Computed values

La$_{2}$YRhPd$_{2}$Sn$_{3}$, thin film exposing the (010) face, about 13 Å thick ({10-10} on the underlying hexagonal axes), with Lu for the outermost La by GGA-PBEsol -> average DOS within approximately ±0.2 eV of the Fermi level 0.615 states/eV per atom
MoKCs$_{2}$BrCl$_{5}$ (space group I4mm, No. 107) by GGA-PBEsol -> directional harmonic mean hole mass ⟨1/m$_{h}$*⟩⁻¹ 2.887 m_0, largest atomic spin magnetic moment 1.905 μB, Cs$_{2}$KMoBr$_{6}$–Cs$_{2}$KMoCl$_{6}$ mixing energy (Fm$\bar{3}$m endmembers as reference) 1.426 meV/atom
Hf5Nb3CN7 (space group Pm), neutral Nb vacancy (site 3 of 3), 32-atom cell by DFT-LDA -> average DOS within approximately ±0.4 eV of the Fermi level 0.286 states/eV per atom
Ba$_{2}$SrTaO$_{6}$(010) slab (space group C2/m), 9.1 Å film by GGA-PBEsol -> surface energy γ 0.95 J/m²
Nb$_{5}$Se$_{4}$ (space group I4/m) by DFT-LDA -> average DOS within approximately ±0.4 eV of the Fermi level 0.567 states/eV per atom
In5As4Sb (space group Imm2), (100) surface, 6.6 Å film by HSE -> calculated band-gap energy 0.94 eV
Nb6WC2N5 (space group P1), neutral Nb vacancy (site 5 of 6), 28-atom cell, from the pure elements by HSE (remark: doubtful: it includes the strain energy of another functional's geometry) -> formation energy E$_{f}$ 5.72 eV
InB$_{3}$P$_{2}$As$_{2}$ (space group Amm2) by GAM -> average DOS within approximately ±0.4 eV of the Fermi level 0.035 states/eV per atom
Ni$_{3}$InSn$_{2}$ (space group P6/mmm), Pb-for-In substitution, 1 in 6 by r²SCAN -> energy of substitution 0.79 eV
Fe5B2Si (space group Fmmm), Pd substituting for Fe (4-fold site), 1 in 20 by r²SCAN (remark: doubtful: it includes the strain energy of another functional's geometry) -> energy of substitution 1.21 eV
Mg$_{12}$PdIn$_{3}$ (space group P4/mmm) by HSE -> average DOS within approximately ±0.4 eV of the Fermi level 0.329 states/eV per atom
Cr3Si-type Ti$_{3}$Pt, vanadium-for-Pt substitution, 1 in 8 by r²SCAN -> unit-cell edge length a 5.026 Å, mean distance between the dopant and its 12 nearest neighbours 2.813 Å, change in cell volume per atom 0.227 %